DFT results

Task: estimate the DFT (r2SCAN) result for cubic SrYPb₆ in Fm3̄m.
Answer: bulk modulus 47 GPa

Task: estimate the hybrid DFT (HSE06) result for monoclinic TaNbNiSi₂ in Cm.
Answer: bulk modulus 227 GPa

Task: estimate the EAM (force field) result for trigonal Co₈NiAg in P3m1.
Answer: bulk modulus 165 GPa

Q: What does MACE-MPA-0 (machine-learned potential) give for triclinic ordered Cu₂Si₀.₅Ge₀.₅S₃ in P1?
A: The bulk modulus is 72 GPa.

Q: What does MACE-MPA-0 (machine-learned potential) give for Hf2Ir6B in Fm-3m?
A: The bulk modulus is 298 GPa.

Q: What does DFT (PBEsol) give for orthorhombic Au₆InSn₃ in Cmc2₁?
A: The bulk modulus is 95 GPa.

Q: What does PET-OMat-S (machine-learned potential) give for trigonal LaGa₂Ge₂ in P3̄m1?
A: The bulk modulus is 59 GPa.

Q: What does DFT (PBEsol) give for Au6Ag5Ge in Immm?
A: The bulk modulus is 140 GPa.